At the scalar-relativistic Hartree-Fock level, the zirconium–gold neutral-atom pair in isolation (pair energy minus the sum of the isolated-atom energies, lowest state found) (remark: not checked against measurements) shows a pair potential V(r) at r = 0.35 Å of 10643.8 eV, a pair potential V(r) at r = 0.4 Å of 7326.1 eV, a pair potential V(r) at r = 0.45 Å of 5125.4 eV, a pair potential V(r) at r = 0.5 Å of 3636.5 eV, a pair potential V(r) at r = 0.6 Å of 1973.6 eV and a pair potential V(r) at r = 0.7 Å of 1150.6 eV.

At the scalar-relativistic ωB97M-V level, an isolated pair of neutral Zn and Ru atoms (lowest electronic state found, relative to the separate atoms) (remark: not checked against measurements) shows a pair potential V(r) at r = 0.3 Å of 8355.4 eV, a pair potential V(r) at r = 0.35 Å of 5614.8 eV, a pair potential V(r) at r = 0.4 Å of 3885.9 eV, a pair potential V(r) at r = 0.45 Å of 2787.1 eV, a pair potential V(r) at r = 0.5 Å of 2046.8 eV and a pair potential V(r) at r = 0.6 Å of 1069.6 eV.

According to scalar-relativistic PBE0, the beryllium–iron neutral-atom pair in isolation (pair energy minus the sum of the isolated-atom energies, lowest state found) (remark: not checked against measurements) has a pair potential V(r) at r = 1.4 Å of 2.439 eV, a pair potential V(r) at r = 1.5 Å of 1.411 eV, a pair potential V(r) at r = 1.6 Å of 0.785 eV, a pair potential V(r) at r = 1.8 Å of -0.349 eV and a pair potential V(r) at r = 2 Å of -0.746 eV.

According to scalar-relativistic ωB97M-V, the boron–mercury neutral-atom pair in isolation (pair energy minus the sum of the isolated-atom energies, lowest state found) (remark: not checked against measurements) has a pair potential V(r) at r = 1.8 Å of 0.982 eV, a pair potential V(r) at r = 2 Å of 0.140 eV and a pair potential V(r) at r = 2.2 Å of -0.142 eV.

According to scalar-relativistic Hartree-Fock, the argon–chromium neutral-atom pair in isolation (pair energy minus the sum of the isolated-atom energies, lowest state found) (remark: not checked against measurements) has a pair potential V(r) at r = 3 Å of 0.228 eV.

According to scalar-relativistic LDA, an isolated pair of neutral Kr and Os atoms (lowest electronic state found, relative to the separate atoms) (remark: not checked against measurements; lacks spin-orbit coupling, which matters here) has a pair potential V(r) at r = 1.8 Å of 5.749 eV, a pair potential V(r) at r = 2 Å of 1.906 eV, a pair potential V(r) at r = 2.2 Å of 0.608 eV, a pair potential V(r) at r = 2.4 Å of 0.300 eV, a pair potential V(r) at r = 2.6 Å of 0.014 eV and a pair potential V(r) at r = 2.8 Å of -0.086 eV.

At the scalar-relativistic Hartree-Fock level, the fluorine–tungsten neutral-atom pair in isolation (pair energy minus the sum of the isolated-atom energies, lowest state found) (remark: not checked against measurements; lacks spin-orbit coupling, which matters here) shows a pair potential V(r) at r = 1.4 Å of 5.052 eV, a pair potential V(r) at r = 1.5 Å of 1.068 eV and a pair potential V(r) at r = 1.6 Å of -1.315 eV.

According to scalar-relativistic ωB97M-V, the hydrogen–phosphorus neutral-atom pair in isolation (pair energy minus the sum of the isolated-atom energies, lowest state found) (remark: not checked against measurements) has a pair potential V(r) at r = 0.6 Å of 34.79 eV, a pair potential V(r) at r = 0.7 Å of 19.42 eV, a pair potential V(r) at r = 0.8 Å of 9.924 eV, a pair potential V(r) at r = 0.9 Å of 4.119 eV, a pair potential V(r) at r = 1 Å of 0.622 eV and a pair potential V(r) at r = 1.1 Å of -1.421 eV.